DFT results

| compound | system | method | remark | adsorption energy for molecular (undissociated) adsorption, negative if favorable [eV] |
|---|---|---|---|---|
| amorphous HfO2 with 6.7 OH per nm² | tris(methylcyclopentadienyl)yttrium adsorbed on a full inhibitor layer of butanethiol (bound by BuSH + OH* → C4H9S* + H2O; 3.3 per nm²), 1.19 nm² cell | r2SCAN+rVV10 | not checked against measurements; crowded by its periodic images; one patch of a glass that a learned potential made | -0.92 |
| bare W(110) | MoOCl4 adsorbed on a full inhibitor layer of butanethiol (bound by BuSH → C4H9S* + ½ H2; 6.1 per nm²), less one molecule per cell,, 1.48 nm² cell | r2SCAN+rVV10 | not checked against measurements; the reference layer relaxed to a lower form | -4.29 |
| bare (0001) face of ruthenium | bis(ethylcyclopentadienyl)ruthenium adsorbed on a full inhibitor layer of CF3C2H4SH (bound by CF3C2H4SH → C3H4SF3* + ½ H2; 5.7 per nm²), A = 1.57 nm² per cell | rev-vdW-DF2//r2SCAN+rVV10 | not checked against measurements | -0.46 |
| amorphous SiO2 with 4.1 OH/nm² | RuO4 adsorbed on a full inhibitor layer of (dimethylamino)dimethyl(octyl)silane (bound by SiMe2(nOct)(NMe2) + H* → SiC10H23* + C2H7N; 2.8 per nm²), less one molecule per cell,, A = 1.45 nm² per cell | optB88-vdW//r2SCAN+rVV10 | not checked against measurements; a better pose may have been missed; one patch of a glass that a learned potential made; the reference layer relaxed to a lower form; the slab has a lower form | -0.57 |